First-principles data

1. ZrTi5Ga2C2 in Amm2: SevenNet-l3i5 (machine-learned potential) V/N 14.8 Å³ per atom
2. zinc-blende ZnSe in F-43m, Ni substituting for Zn, 12.5% Ni: PBEsol (remark: doubtful: the moment doesn't fit the electron count, so bands are partly filled on this k-mesh) net spin magnetic moment per cell 1.844 μ_B, max. atomic spin moment m_s 1.084 μ_B
3. BaAgSi (11-20) surface in P63/mmc, film 10.9 angstroms in thickness: r2SCAN work function Φ 3.11 eV
4. RuCd6 in Fm-3m: PBEsol+DMFT largest long-lived d-shell local moment in the paramagnetic state 0.150 μ_B, highest instantaneous on-site magnetic moment of the d electrons 1.370 μ_B, quasiparticle mass enhancement 1/Z 1.118
5. Ag2CdSiS2Se2 (110) surface in Fmm2, film 8.5 angstroms in thickness: PBEsol+D3 (remark: doubtful: it includes the strain energy of another functional's geometry) surface energy σ 0.93 J m-2
6. Li2InSbSe4 in I-4m2, (100) surface, 11.1 Å film: PET-MAD-S 1.6 (machine-learned potential) surface energy σ 0.17 J m-2
7. TiNb2WAl12 in Cmm2, neutral vacancy on the niobium sublattice (V_Nb) (site 2 of 2), 48 atoms per supercell, pure elements as reference: r2SCAN-L (remark: doubtful: it includes the strain energy of another functional's geometry) defect formation enthalpy ΔH_f 2.53 eV
8. Co4InSe8 in I-4m2: r2SCAN-L N(E) within ~0.4 eV of E_F 0.654 states/eV per atom
9. Sr5Tl3 in Fmmm, neutral hydrogen at an interstitial site (H_i), 32-site supercell: HSE06 N(E) within ~0.4 eV of E_F 0.830 states/eV per atom
10. Sc2InGaN4 in R3m, neutral vacancy on the nitrogen sublattice (V_N) (next to 6 Sc), 32 atoms per supercell, pure elements as reference: r2SCAN defect formation enthalpy ΔH_f 4.76 eV
11. Pd2InGa in P63/mmc: PBEsol lowest zone-center optical phonon frequency (negative if imaginary) 70.04 cm⁻¹
12. ScSiSe3 in R-3, 2D slab, 1-layer-thick film: MACE-MPA-0+D3(BJ) (machine-learned potential) ΔE_f -1.03 eV per atom
13. Ti2Nb2MoNi in P4mm: rVV10 N(E) within ~0.4 eV of E_F 1.107 states/eV per atom
14. FeBi2O6 in P42/mnm, titanium incorporated on the bismuth sublattice (Ti_Bi), on 1 of 8 sublattice sites: r2SCAN N(E) within ~0.4 eV of E_F 0.131 states/eV per atom, spin polarization near the Fermi level -26.06 %, net spin magnetic moment per cell 17.15 μ_B, max. atomic spin moment m_s 3.993 μ_B
15. La2Ni3Si2, (001)-oriented film, around 12 Å in thickness, indices relative to the ordered structure's axes, outermost Ni exchanged for Pt: HSE06 calculated VBM–CBM gap 0.00 eV
16. YGe2NbO6 (010) surface in Amm2, film 12.4 angstroms in thickness: SOGGA CBM depth below vacuum 3.30 eV